DFT results

B4BiAsSb2 in Amm2, -1.6% (001) biaxial strain / GW (G₀W₀@HSE06) / onset of strong absorption (10 per μm) 3.246 eV / reflectance at 589 nm 30.65 % / refractive index at 589 nm 3.480 / extinction coefficient at 589 nm 0.037 / refractive index at 193 nm 2.344 / extinction coefficient at 193 nm 3.368
Rb4NaLiB2P4 in Cm, in the unit cell of K4NaLiB2P4 / GW (G₀W₀@HSE06) / onset of strong absorption (10 per μm) 3.830 eV / reflectance at 589 nm 14.29 % / refractive index at 589 nm 2.215 / extinction coefficient at 589 nm 0.000 / refractive index at 193 nm 1.977 / extinction coefficient at 193 nm 1.014
W2MoS2Se2Te2 in P3m1, -1.5% (0001) biaxial strain / r2SCAN+D3(BJ) / onset of strong absorption (10 per μm) 1.688 eV / reflectance at 589 nm 37.69 % / refractive index at 589 nm 3.915 / extinction coefficient at 589 nm 0.986 / refractive index at 193 nm 1.818 / extinction coefficient at 193 nm 2.191
In3GaAl2As6 in Cm / r2SCANh / onset of strong absorption (10 per μm) 2.508 eV / reflectance at 589 nm 31.53 % / refractive index at 589 nm 3.544 / extinction coefficient at 589 nm 0.238 / refractive index at 193 nm 1.822 / extinction coefficient at 193 nm 2.784
In4AlP4Sb in Imm2, at 2 gigapascals / hybrid DFT (HSE06) / onset of strong absorption (10 per μm) 2.650 eV / reflectance at 589 nm 30.25 % / refractive index at 589 nm 3.427 / refractive index at 193 nm 1.499 / extinction coefficient at 193 nm 2.713
Ag2GaAsSe4 in I-4 / AM05 / onset of strong absorption (10 per μm) 1.272 eV / reflectance at 589 nm 40.89 % / refractive index at 589 nm 3.493 / extinction coefficient at 589 nm 1.857 / refractive index at 193 nm 1.735 / extinction coefficient at 193 nm 1.970
Mg2HgZnS4 in Cm, +3% equibiaxial strain in (010), other strain components zero / DFT (r2SCAN) / onset of strong absorption (10 per μm) 2.770 eV / reflectance at 589 nm 19.77 % / refractive index at 589 nm 2.582 / extinction coefficient at 589 nm 0.204 / refractive index at 193 nm 2.325 / extinction coefficient at 193 nm 1.476
Cd3HgS4 in Amm2, -1.5% (010) biaxial strain / v2-sregTM / onset of strong absorption (10 per μm) 2.505 eV / reflectance at 589 nm 20.73 % / refractive index at 589 nm 2.633 / extinction coefficient at 589 nm 0.296 / refractive index at 193 nm 2.244 / extinction coefficient at 193 nm 1.481
chalcopyrite MgSiAs2, -4.5% equibiaxial strain in (100), other strain components zero / SCAN / onset of strong absorption (10 per μm) 2.836 eV / reflectance at 589 nm 29.60 % / refractive index at 589 nm 3.387 / extinction coefficient at 589 nm 0.006 / refractive index at 193 nm 1.760 / extinction coefficient at 193 nm 2.512
MgHfF6 in P-31c / hybrid DFT (HSE06) / onset of strong absorption (10 per μm) 10.21 eV / reflectance at 589 nm 2.997 % / refractive index at 589 nm 1.419 / extinction coefficient at 589 nm 0.000 / refractive index at 193 nm 1.494 / extinction coefficient at 193 nm 0.000
chalcopyrite CuBSe2 in I-42d, -4.5% biaxial strain in the (001) plane, other dimensions held / DFT (r2SCAN) / onset of strong absorption (10 per μm) 2.945 eV / reflectance at 589 nm 29.20 % / refractive index at 589 nm 3.351 / extinction coefficient at 589 nm 0.001 / refractive index at 193 nm 2.510 / extinction coefficient at 193 nm 1.207
CaSnO3 in P4/mbm / hybrid DFT (HSE06) / onset of strong absorption (10 per μm) 5.441 eV / reflectance at 589 nm 9.091 % / refractive index at 589 nm 1.863 / extinction coefficient at 589 nm 0.000 / refractive index at 193 nm 2.148 / extinction coefficient at 193 nm 0.269
BeAg2GeS4 in I-4 / DFT-PBEsol / onset of strong absorption (10 per μm) 2.131 eV / reflectance at 589 nm 33.19 % / refractive index at 589 nm 3.676 / refractive index at 193 nm 2.297 / extinction coefficient at 193 nm 1.756
Ta3SBr7 in Cm, uniaxially strained by +3% along [010] / HSE12 / onset of strong absorption (10 per μm) 1.995 eV / reflectance at 589 nm 25.08 % / refractive index at 589 nm 2.760 / extinction coefficient at 589 nm 0.774 / refractive index at 193 nm 2.343 / extinction coefficient at 193 nm 0.761
SnGeBi4Se8 in R3m / hybrid DFT (HSE06) / onset of strong absorption (10 per μm) 1.151 eV / reflectance at 589 nm 45.06 % / refractive index at 589 nm 4.439 / extinction coefficient at 589 nm 1.654 / refractive index at 193 nm 0.923 / extinction coefficient at 193 nm 2.127
Ti4Rh4AsP3 in P-43m / DD-PBE0 / onset of strong absorption (10 per μm) 2.339 eV / reflectance at 589 nm 45.92 % / refractive index at 589 nm 5.205 / extinction coefficient at 589 nm 0.028 / refractive index at 193 nm 2.493 / extinction coefficient at 193 nm 1.682
LiBaAgHfS4 in P-42c / DFT-PBEsol / onset of strong absorption (10 per μm) 2.521 eV / reflectance at 589 nm 24.17 % / refractive index at 589 nm 2.929 / extinction coefficient at 589 nm 0.112 / refractive index at 193 nm 1.932 / extinction coefficient at 193 nm 1.514
Lu3O4At in P4/mmm / DFT-PBEsol / onset of strong absorption (10 per μm) 3.151 eV / reflectance at 589 nm 21.15 % / refractive index at 589 nm 2.699 / extinction coefficient at 589 nm 0.094 / refractive index at 193 nm 2.569 / extinction coefficient at 193 nm 1.556
Pb3Te2Br2 in C2/m / r2SCAN0 / onset of strong absorption (10 per μm) 2.953 eV / reflectance at 589 nm 27.37 % / refractive index at 589 nm 3.194 / extinction coefficient at 589 nm 0.000 / refractive index at 193 nm 0.981 / extinction coefficient at 193 nm 1.917
PbGe2SSe2 in Imm2 / hybrid DFT (HSE06) / onset of strong absorption (10 per μm) 1.640 eV / reflectance at 589 nm 48.72 % / refractive index at 589 nm 4.963 / extinction coefficient at 589 nm 1.775 / refractive index at 193 nm 1.138 / extinction coefficient at 193 nm 2.094
SiH4 in C2/c / HSE06+D3 / onset of strong absorption (10 per μm) 8.204 eV / reflectance at 589 nm 4.217 % / refractive index at 589 nm 1.517 / extinction coefficient at 589 nm 0.000 / refractive index at 193 nm 1.763 / extinction coefficient at 193 nm 0.000
CaO in P63/mmc / hybrid DFT (HSE06) / onset of strong absorption (10 per μm) 5.615 eV / reflectance at 589 nm 9.008 % / refractive index at 589 nm 1.858 / extinction coefficient at 589 nm 0.000 / refractive index at 193 nm 2.259 / extinction coefficient at 193 nm 0.280 [experiment: CaO (cubic, Fm-3m): refractive index 1.837 (293 K)]
AlHf2NbO8 in I-4m2, -2.4% (001) biaxial strain / HLE17 / onset of strong absorption (10 per μm) 4.157 eV / reflectance at 589 nm 13.30 % / refractive index at 589 nm 2.148 / extinction coefficient at 589 nm 0.000 / refractive index at 193 nm 2.541 / extinction coefficient at 193 nm 0.996
As2O3 in P63mc, at 12 GPa / B1WC / onset of strong absorption (10 per μm) 3.391 eV / reflectance at 589 nm 24.53 % / refractive index at 589 nm 2.962 / extinction coefficient at 589 nm 0.000 / refractive index at 193 nm 2.779 / extinction coefficient at 193 nm 1.723 [experiment: As2O3 (phase not stated) at ambient pressure: refractive index 1.755 (at 589 nm, 3-coordinate polymorph)]
YSeH in P-6m2 / BEEF-vdW / onset of strong absorption (10 per μm) 2.986 eV / reflectance at 589 nm 29.84 % / refractive index at 589 nm 3.406 / extinction coefficient at 589 nm 0.062 / refractive index at 193 nm 1.718 / extinction coefficient at 193 nm 2.299
LiCa2AgCl6 in R3, at 1.5 gigapascals / N12 / onset of strong absorption (10 per μm) 5.309 eV / reflectance at 589 nm 9.081 % / refractive index at 589 nm 1.863 / extinction coefficient at 589 nm 0.000 / refractive index at 193 nm 2.484 / extinction coefficient at 193 nm 0.533
CuScS2 in P-4m2, in the unit cell of CuInS2 / DFT (r2SCAN) / onset of strong absorption (10 per μm) 2.206 eV / reflectance at 589 nm 34.17 % / refractive index at 589 nm 3.800 / extinction coefficient at 589 nm 0.221 / refractive index at 193 nm 1.715 / extinction coefficient at 193 nm 1.449
NaCaSb in F-43m / r2SCAN50 / onset of strong absorption (10 per μm) 4.648 eV / reflectance at 589 nm 14.54 % / refractive index at 589 nm 2.233 / extinction coefficient at 589 nm 0.000 / refractive index at 193 nm 2.671 / extinction coefficient at 193 nm 3.537
Sr3Sn2GeF18 in R32 / DFT (r2SCAN) / onset of strong absorption (10 per μm) 7.399 eV / reflectance at 589 nm 2.941 % / refractive index at 589 nm 1.414 / extinction coefficient at 589 nm 0.000 / refractive index at 193 nm 1.554 / extinction coefficient at 193 nm 0.000
Sc2In2P3F3 in C2 / PBEsol0 / onset of strong absorption (10 per μm) 2.742 eV / reflectance at 589 nm 26.01 % / refractive index at 589 nm 3.074 / extinction coefficient at 589 nm 0.141 / refractive index at 193 nm 1.569 / extinction coefficient at 193 nm 1.829
chalcopyrite ZnSnP2, +1% (001) biaxial strain / DFT-PBEsol / onset of strong absorption (10 per μm) 1.797 eV / reflectance at 589 nm 43.50 % / refractive index at 589 nm 4.364 / extinction coefficient at 589 nm 1.458 / refractive index at 193 nm 1.233 / extinction coefficient at 193 nm 2.543
HfTi3O8 in P422, in the unit cell of HfZr3O8 / DFT (r2SCAN) / onset of strong absorption (10 per μm) 2.915 eV / reflectance at 589 nm 24.83 % / refractive index at 589 nm 2.986 / extinction coefficient at 589 nm 0.044 / refractive index at 193 nm 2.097 / extinction coefficient at 193 nm 1.935